Calculated properties

Sr3AlSbO7 (space group I4mm); r2SCAN meta-GGA; energy separation between the two highest valence bands: 0.73 eV
Fr2Rb3H5 (space group C2/m); r2SCAN+rVV10; energy separation between the two highest valence bands: 0.30 eV
Cs2SnI6O18 (space group R-3); r2SCAN meta-GGA; energy separation between the two highest valence bands: 0.01 eV
GaNaTe2 (space group I4/mcm); r2SCAN+rVV10; energy separation between the two highest valence bands: 0.25 eV
C6H2Cl3OTl (space group C2/c); r2SCAN+rVV10; energy separation between the two highest valence bands: 0.00 eV
MgSn2Se4 (space group C2); r2SCAN+rVV10; energy separation between the two highest valence bands: 0.97 eV
Dy4Si2O7S3 (space group I41/amd); r2SCAN meta-GGA; energy separation between the two highest valence bands: 0.00 eV
Ca2HfSnO6 (space group P21/c); r2SCAN meta-GGA; energy separation between the two highest valence bands: 0.00 eV